compound, system, method, remark, log10 uptake rate ratio (bare Si to Si2N2O) at 400 °C, log10 uptake rate ratio (bare Si to Si2N2O) at 500 °C
"bare Si(100), with buckled dimers (p(2×2)) versus amorphous Si2N2O with 1.7 NH2, 3.4 OH and 3.4 NH per nm²", "initial uptake of methylsilane with no inhibitor, precursor at 10 Pa", transition-state theory on optB88-vdW//r2SCAN+rVV10 (no better than guessing on published processes), "r2SCAN+rVV10 missed its lab check on sticking probabilities; first steps on ideal surfaces, not a film's selectivity; one patch of a glass that a learned potential made; the slab has a lower form; this approach missed its lab check on selectivity; uptake on bare Si may be too low", 8.2, 7.0